Within r²SCAN+Gutzwiller, MnV$_{11}$N$_{6}$H$_{2}$ [Pm] is found to have a mass enhancement by the Gutzwiller approximation of 1.13 and a root-mean-square local moment along one axis by the Gutzwiller approximation, on the most magnetic site of 1.83 μB.
Within r²SCAN+Gutzwiller, Mn$_{2}$TiSn [Fm-3m] is found to have a mass enhancement by the Gutzwiller approximation of 1.25 and a root-mean-square local moment along one axis by the Gutzwiller approximation, on the most magnetic site of 1.89 μB.
Ti7MnC8 [Fm-3m] was studied in r²SCAN+Gutzwiller, where its mass enhancement by the Gutzwiller approximation equals 1.12 and its root-mean-square local moment along one axis by the Gutzwiller approximation, on the most magnetic site equals 1.79 μB.
Within PBEsol+Gutzwiller with U = 8.5 eV, Ni2Cu3 [R-3m] (u: 8.5, bands: pbesol) is found to have a mass enhancement by the Gutzwiller approximation of 1.00, an electronic heat capacity coefficient γ by the Gutzwiller approximation, per formula unit of 3.8 mJ/(mol K²) and a root-mean-square local moment along one axis by the Gutzwiller approximation, on the most magnetic site of 0.54 μB.